alpha-Al2O3 in R-3c, Nb on Al's site, net spin 0 μB at charge +2 and 1 μB at charge +1 by r2SCAN (remark: such values missed their lab check) → Franck–Condon relaxation energy in charge state +2 after a vertical transition from charge state +1 1.16 eV, Huang-Rhys parameter for charge state +2, from the relaxed geometry of charge state +1 14, ħΩ (charge +2, +2/+1 configuration coordinate) 71 meV, Franck–Condon relaxation energy in charge state +1 after a vertical transition from charge state +2 1.19 eV, Huang-Rhys parameter for charge state +1, from the relaxed geometry of charge state +2 15, ħΩ (charge +1, +2/+1 configuration coordinate) 71 meV
zinc-blende GaP in F-43m, P on Ga's site, net spin 0 μB at charge +2 and 1 μB at charge +1 by r2SCAN (remark: such values missed their lab check) → Franck–Condon relaxation energy in charge state +2 after a vertical transition from charge state +1 0.43 eV, Huang-Rhys parameter for charge state +2, from the relaxed geometry of charge state +1 16, ħΩ (charge +2, +2/+1 configuration coordinate) 26 meV, Franck–Condon relaxation energy in charge state +1 after a vertical transition from charge state +2 0.27 eV, Huang-Rhys parameter for charge state +1, from the relaxed geometry of charge state +2 14, ħΩ (charge +1, +2/+1 configuration coordinate) 19 meV
monoclinic ZrO2, substitutional Mn on the Zr site, net spin 4 μB at charge +1 and 3 μB at charge 0 by r2SCAN (remark: the spin is unsure; from an extrapolated curve; such values missed their lab check) → Franck–Condon relaxation energy in charge state +1 after a vertical transition from charge state 0 0.65 eV, Huang-Rhys parameter for charge state +1, from the relaxed geometry of charge state 0 18
C in Fd-3m, #227, Y substitutional, net spin 0 μB at charge +1 and 1 μB at charge 0 by HISS (remark: the spin is unsure; may be a broken-symmetry spin state; such values missed their lab check) → Franck–Condon relaxation energy in charge state +1 after a vertical transition from charge state 0 0.12 eV, Huang-Rhys parameter for charge state +1, from the relaxed geometry of charge state 0 1.2, ħΩ (charge +1, +1/0 configuration coordinate) 97 meV, Franck–Condon relaxation energy in charge state 0 after a vertical transition from charge state +1 0.13 eV, Huang-Rhys parameter for charge state 0, from the relaxed geometry of charge state +1 1.3, ħΩ (charge 0, +1/0 configuration coordinate) 104 meV
monoclinic HfO2, substitutional Sr on the Hf site next to a vacancy on the O sublattice, on the O site with 3 Hf neighbours at a mean 2.08 Å, net spin 0 μB at charge +2 and 1 μB at charge +1, in a metastable form at charge +1 by DD-r²SCAN (remark: one charge is never the lowest (negative U); such values missed their lab check) → Franck–Condon relaxation energy in charge state +2 after a vertical transition from charge state +1 1.34 eV, Huang-Rhys parameter for charge state +2, from the relaxed geometry of charge state +1 44, ħΩ (charge +2, +2/+1 configuration coordinate) 26 meV, Franck–Condon relaxation energy in charge state +1 after a vertical transition from charge state +2 1.36 eV, Huang-Rhys parameter for charge state +1, from the relaxed geometry of charge state +2 41, ħΩ (charge +1, +2/+1 configuration coordinate) 28 meV
cubic Y2O3, vacancy on the Y sublattice, on the Y site with 6 O neighbours at a mean 2.28 Å, net spin 0 μB at charge -1 and 1 μB at charge -2, in a metastable form at charge -2 by DD-r²SCAN (remark: one charge is never the lowest (negative U); a lower electronic state was found; such values missed their lab check) → Franck–Condon relaxation energy in charge state -1 after a vertical transition from charge state -2 2.93 eV, Franck–Condon relaxation energy in charge state -2 after a vertical transition from charge state -1 4.69 eV
monoclinic Ga2O3, substitutional P on the O site, on the O site with 3 Ga neighbours at a mean 1.91 Å, net spin 0 μB at charge +1 and 1 μB at charge 0, in a metastable form at charge +1 by DD-r²SCAN (remark: a lower electronic state was found; one charge is never the lowest (negative U); such values missed their lab check) → Franck–Condon relaxation energy in charge state +1 after a vertical transition from charge state 0 2.41 eV
anatase TiO2 in I41/amd, vanadium (V, which isn't a vacancy) on Ti's site, net spin 1 μB at charge 0 and 2 μB at charge -1 by r2SCAN (remark: such values missed their lab check) → Franck–Condon relaxation energy in charge state 0 after a vertical transition from charge state -1 0.64 eV, Huang-Rhys parameter for charge state 0, from the relaxed geometry of charge state -1 11, ħΩ (charge 0, 0/-1 configuration coordinate) 45 meV, ħΩ (charge -1, 0/-1 configuration coordinate) 41 meV
2H-AlN, substitutional Sb on the N site, net spin 1 μB at charge +1 and 0 μB at charge 0 by DD-r²SCAN (remark: such values missed their lab check) → Franck–Condon relaxation energy in charge state +1 after a vertical transition from charge state 0 0.76 eV, Huang-Rhys parameter for charge state +1, from the relaxed geometry of charge state 0 14, ħΩ (charge +1, +1/0 configuration coordinate) 46 meV, Franck–Condon relaxation energy in charge state 0 after a vertical transition from charge state +1 0.81 eV, Huang-Rhys parameter for charge state 0, from the relaxed geometry of charge state +1 15, ħΩ (charge 0, +1/0 configuration coordinate) 48 meV
HfZrO4 in Pc, #7, substitutional Al on the Zr site next to H in an interstitial position, net spin 1 μB at charge -1 and 0 μB at charge -2, in a metastable form at charge -2 by r2SCAN (remark: one charge is never the lowest (negative U); one charge would lose its carrier to a band; such values missed their lab check) → Franck–Condon relaxation energy in charge state -1 after a vertical transition from charge state -2 0.78 eV, Huang-Rhys parameter for charge state -1, from the relaxed geometry of charge state -2 22, ħΩ (charge -1, -1/-2 configuration coordinate) 26 meV, ħΩ (charge -2, -1/-2 configuration coordinate) 27 meV
antiferrodistortive SrTiO3, substitutional Cd on the Ti site, net spin 1 μB at charge +1 and 0 μB at charge 0, in a metastable form at charge 0 by HISS (remark: depends on the cell's size; may include a distortion of the host itself; from an extrapolated curve; such values missed their lab check) → Franck–Condon relaxation energy in charge state +1 after a vertical transition from charge state 0 1.42 eV, Huang-Rhys parameter for charge state +1, from the relaxed geometry of charge state 0 40
rutile GeO2, substitutional Au on the Ge site, net spin 1 μB at charge 0 and 2 μB at charge -1 by DD-r²SCAN (remark: such values missed their lab check) → Franck–Condon relaxation energy in charge state 0 after a vertical transition from charge state -1 1.17 eV, Huang-Rhys parameter for charge state 0, from the relaxed geometry of charge state -1 16, ħΩ (charge 0, 0/-1 configuration coordinate) 70 meV, Franck–Condon relaxation energy in charge state -1 after a vertical transition from charge state 0 1.27 eV, Huang-Rhys parameter for charge state -1, from the relaxed geometry of charge state 0 18, ħΩ (charge -1, 0/-1 configuration coordinate) 67 meV
4H-SiC in P63mc, Mg on Si's site next to interstitial F, on the hexagonal site of Si, net spin 1 μB at charge -2 and 0 μB at charge -3 by HISS (remark: one charge is never the lowest (negative U); the pair isn't bound at some charges; such values missed their lab check) → Franck–Condon relaxation energy in charge state -2 after a vertical transition from charge state -3 0.70 eV, Huang-Rhys parameter for charge state -2, from the relaxed geometry of charge state -3 14, ħΩ (charge -2, -2/-3 configuration coordinate) 48 meV, Franck–Condon relaxation energy in charge state -3 after a vertical transition from charge state -2 0.84 eV, Huang-Rhys parameter for charge state -3, from the relaxed geometry of charge state -2 13, ħΩ (charge -3, -2/-3 configuration coordinate) 59 meV
hexagonal La2O3 in P-3m1, Ni on La's site, net spin 2 μB at charge -1 and 1 μB at charge -2, in a metastable form at charge -2 by HISS (remark: it has rearranged away from the named sites; such values missed their lab check) → Franck–Condon relaxation energy in charge state -1 after a vertical transition from charge state -2 1.53 eV, Franck–Condon relaxation energy in charge state -2 after a vertical transition from charge state -1 1.70 eV
diamond cubic Si in Fd-3m, #227, Ga substitutional next to a Se substitutional, net spin 0 μB at charge +1 and 1 μB at charge 0 by DD-r²SCAN (remark: such values missed their lab check) → Franck–Condon relaxation energy in charge state +1 after a vertical transition from charge state 0 0.04 eV, Huang-Rhys parameter for charge state +1, from the relaxed geometry of charge state 0 2.1, ħΩ (charge +1, +1/0 configuration coordinate) 21 meV, Franck–Condon relaxation energy in charge state 0 after a vertical transition from charge state +1 0.04 eV, Huang-Rhys parameter for charge state 0, from the relaxed geometry of charge state +1 2.0, ħΩ (charge 0, +1/0 configuration coordinate) 20 meV
zinc-blende GaAs, substitutional C on the As site next to a vacancy on the Ga sublattice, net spin 1 μB at charge -1 and 2 μB at charge -2, in a metastable form at charge -1 by HSE06 (remark: may be a broken-symmetry spin state; the pair isn't bound at some charges; from an extrapolated curve; such values missed their lab check) → Franck–Condon relaxation energy in charge state -1 after a vertical transition from charge state -2 0.15 eV, Huang-Rhys parameter for charge state -1, from the relaxed geometry of charge state -2 14